- Ta3CoAu2Zn6 (Cmmm): DFT-PBEsol (remark: not the ground state) average volume per atom 14.8 Å³ per atom
- chalcopyrite CdGeAs2: DFT-PBEsol average volume per atom 25.0 Å³ per atom